Simulation summary

PBEsol gives ZrTiSiGe [Pmmm] a lattice parameter along the a axis of 3.783 Å, a b lattice parameter of 4.619 Å, a c of 7.552 Å, a crystal density of 6.036 g/cc and a mean distance to the closest neighbouring atom of 2.634 Å.
PBEsol predicts that ordered Sn0.25Ge0.75 [P-4m2] ((110)-plane biaxial strain: +1%) has a near-Fermi-level density of states (DOS, window half-width ≈ 0.2 eV) of 0.059 states/eV per atom, an elastic strain energy of 1.492 meV per atom and a mean in-plane stress σ_∥ (positive = tensile) of 0.978 GPa.
PET-OMat-S (machine-learned potential) gives PbNbO3 [Pm-3m] a longitudinal sound velocity v_l (polycrystalline) of 5.552 km/s, an aggregate shear-wave velocity V_S of 2.697 km/s and a θ_D^el of 375.5 K.
PBE gives a freestanding sheet of Sb2Te3 (strained -3% along both in-plane axes) a min. optical phonon freq. at Γ (imag. as negative) of 45.87 cm-1.